Computed values

Pd5Cu7 in C2/m; r2SCAN meta-GGA; interband contribution to ε_2 at 0.5 eV 44; interband contribution to ε_2 at 0.75 eV 32; interband contribution to ε_2 at 1 eV 32; interband contribution to ε_2 at 1.25 eV 28; interband contribution to ε_2 at 1.5 eV 24; interband contribution to ε_2 at 2 eV 16
trigonal Al2Ga2ScLa in P-3m1, no. 164; r2SCAN meta-GGA; avg. Bader charge (La) 1.24 e; avg. Bader charge (Sc) 1.37 e; avg. Bader charge (Ga) -1.85 e; avg. Bader charge (Al) 0.55 e
tetragonal Bi2NiFeTi2 in I-42d, no. 122; r2SCAN meta-GGA; effective density of states at the valence band edge at 300 K 1.7e+20 per cm³; energy offset ΔE to the next same-spin valence band 0.00 eV; energy distance to the opposite-spin VBM 0.15 eV
orthorhombic Ni4La3P4 in Immm, no. 71; r2SCAN meta-GGA; shear modulus μ 70.3 GPa; Young's modulus 177 GPa; Poisson's ratio ν 0.25; D_calc 6.76 g/cm3; bulk modulus under hydrostatic loading 120 GPa; universal anisotropy index (5G_V/G_R + K_V/K_R − 6) 0.16
La2SnBi6 in C2/m; r2SCAN+rVV10; maximum ρλ over the transport axes 30.2 ×10⁻¹⁶ Ω m²
NaCu4(AsO4)3 in C2/c; r2SCAN+U; formation energy per atom -1.30 eV per atom
triclinic MnY2C4 in P-1, no. 2; r2SCAN meta-GGA; d_NN(C–C) 1.36 Å; Mn–C nearest-neighbor distance 1.91 Å; Y–C nearest-neighbor distance 2.37 Å
tetragonal PtRh3Ca2As4 in P-4m2, no. 115; r2SCAN meta-GGA; bulk modulus under hydrostatic loading 118 GPa
orthorhombic CuSrF4 in Cmc2_1, no. 36; r2SCAN shifted to the HSE06 gap; E_onset (direct absorption, α = 1/μm) 4.70 eV; computed energy difference ΔE (absorption onset minus band gap) 0.04 eV; E_onset (direct absorption, α = 10/μm) 4.71 eV; α_direct at λ = 589 nm 0.00 per μm; ideal solar cell efficiency for a 0.5 μm thick absorber with direct absorption only 0.0 %
tetragonal TmRbTe4 in P4/nbm, no. 125; r2SCAN+rVV10; V/N 34.4 Å³ per atom
tetragonal CuRh3La2As4 in P-4m2, no. 115; r2SCAN meta-GGA; Rh–As nearest-neighbor distance 2.45 Å; Cu–As nearest-neighbor distance 2.53 Å; La–As nearest-neighbor distance 3.27 Å
tetragonal Ni4TiHf2Sb4 in I-42m, no. 121; r2SCAN meta-GGA; Ti–Ni nearest-neighbor distance 2.49 Å; Ni–Sb nearest-neighbor distance 2.57 Å; Hf–Ni nearest-neighbor distance 2.58 Å